Calculated properties

compound & symmetry & case & functional & remark & result \\
\hline
m-Hf0.25Zr0.75O2 (P21/c) & - & unstressed, disorder represented by a single Zr24Hf8O64 quasirandom cell & GGA-PBEsol & - & mean static permittivity (at fixed strain) 20.0; lowest principal static permittivity (at fixed strain) 16.4; middle principal static permittivity (at fixed strain) 20.8; highest principal static permittivity (at fixed strain) 22.9 \\
HfZrO4 & Pc & C on O's site next to interstitial H, polar orthorhombic phase, Hf and Zr in alternate (001) planes, charge 0, spin 1/2, on the O site with 2 Hf and 1 Zr at a mean 2.11 Å, about C1 symmetry & HSE & this charge is never the stable one & net spin on all the C atoms 0.66 electrons; net spin on all the H atoms 0.06 electrons; net spin on all the Hf atoms 0.07 electrons; net spin on all the O atoms 0.17 electrons; net spin on all the Zr atoms 0.05 electrons \\
first intermediate in the aqueous cleavage of the Si-Si bond of Si(OH)F2-SiH3 (a cluster model of silicon) by HF & - & 3 further explicit waters, etchant at 1 mol/L, associative path; at this point: adduct & B3LYP-D4/C-PCM & - & Si-Si distance (bond to the leaving group) 2.346 Å \\
clean, 2×1-reconstructed (001) face of silicon & - & band of the rock of GeH3 bonded to Ge (2 modes per cell) at the reacting site after the step GeH4(g) → GeH3* + H* (at neighbouring atoms of two dimers in one row (bare Si and bare Ge)), cell area 2.4 nm² & rev-vdW-DF2 & the product may have lower forms & harmonic wavenumber (intensity-weighted mean) 440 cm-1 \\